compound	symmetry	system	functional	result
tetragonal Fe5PtPd2Ni2	P4mm, No. 99	iron-site cobalt (CoFe) (next to 4 Fe, 4 Ni and 4 Pd), dopant: Co, 10%	PBEsol	mean density of states in a window of roughly ±0.4 eV centred on E_F 0.822 states/eV per atom; spin polarisation in the vicinity of the Fermi level -52.16 %; net μ_spin per cell 31.38 μ_B; largest local magnetic moment (spin contribution) 2.903 μ_B
LaTa2Fe3	P4/mmm	(110) surface, 8.6 Å film	HISS	calculated bandgap 0.00 eV